Calculated properties

r2SCAN+rVV10 run on C20H20CoN2O8 (space group P-1) finished: centroid of the N-projected phonon DOS = 726 cm^-1, centroid of the H-projected phonon DOS = 1674 cm^-1, centroid of the Co-projected phonon DOS = 203 cm^-1, centroid of the C-projected phonon DOS = 872 cm^-1, centroid of the O-projected phonon DOS = 496 cm^-1
r2SCAN+rVV10 run on C6H6Li2O6 (space group C2/m) finished: centroid of the Li-projected phonon DOS = 406 cm^-1, centroid of the H-projected phonon DOS = 1657 cm^-1, centroid of the C-projected phonon DOS = 893 cm^-1, centroid of the O-projected phonon DOS = 462 cm^-1
r2SCAN meta-GGA run on SrZnCr2O8 (space group R-3) finished: centroid of the Sr-projected phonon DOS = 84 cm^-1, centroid of the Zn-projected phonon DOS = 161 cm^-1, centroid of the Cr-projected phonon DOS = 452 cm^-1, centroid of the O-projected phonon DOS = 443 cm^-1
r2SCAN+U run on ZnMo2O4 (space group Fd-3m) finished: centroid of the Zn-projected phonon DOS = 182 cm^-1, centroid of the Mo-projected phonon DOS = 220 cm^-1, centroid of the O-projected phonon DOS = 459 cm^-1
r2SCAN+rVV10 run on PdHgCs2Cl6 (space group I4/mmm) finished: centroid of the Cs-projected phonon DOS = 48 cm^-1, centroid of the Hg-projected phonon DOS = 77 cm^-1, centroid of the Pd-projected phonon DOS = 152 cm^-1, centroid of the Cl-projected phonon DOS = 154 cm^-1
r2SCAN meta-GGA run on Y2CaSi2S8 (space group Cc) finished: centroid of the Ca-projected phonon DOS = 142 cm^-1, centroid of the Y-projected phonon DOS = 129 cm^-1, centroid of the Si-projected phonon DOS = 404 cm^-1, centroid of the S-projected phonon DOS = 244 cm^-1
r2SCAN meta-GGA run on ScLu3O6 (space group R-3) finished: centroid of the Lu-projected phonon DOS = 144 cm^-1, centroid of the Sc-projected phonon DOS = 299 cm^-1, centroid of the O-projected phonon DOS = 427 cm^-1
r2SCAN+U run on RhFeNi2O6 (space group R3) finished: centroid of the Ni-projected phonon DOS = 245 cm^-1, centroid of the Fe-projected phonon DOS = 232 cm^-1, centroid of the Rh-projected phonon DOS = 260 cm^-1, centroid of the O-projected phonon DOS = 439 cm^-1
r2SCAN meta-GGA run on SrFe2OS2 (space group Pmmn) finished: centroid of the Sr-projected phonon DOS = 117 cm^-1, centroid of the Fe-projected phonon DOS = 188 cm^-1, centroid of the O-projected phonon DOS = 396 cm^-1, centroid of the S-projected phonon DOS = 239 cm^-1
r2SCAN meta-GGA run on ordered PbZr0.25Ti0.75O3 (space group I4mm) finished: centroid of the Pb-projected phonon DOS = 75 cm^-1, centroid of the Zr-projected phonon DOS = 227 cm^-1, centroid of the Ti-projected phonon DOS = 317 cm^-1, centroid of the O-projected phonon DOS = 377 cm^-1
r2SCAN+rVV10 run on NdTlSe2 (space group R-3m) finished: centroid of the Tl-projected phonon DOS = 43 cm^-1, centroid of the Nd-projected phonon DOS = 106 cm^-1, centroid of the Se-projected phonon DOS = 123 cm^-1
r2SCAN meta-GGA run on NaPdPS4 (space group I4/mcm) finished: centroid of the Na-projected phonon DOS = 106 cm^-1, centroid of the Pd-projected phonon DOS = 152 cm^-1, centroid of the P-projected phonon DOS = 408 cm^-1, centroid of the S-projected phonon DOS = 253 cm^-1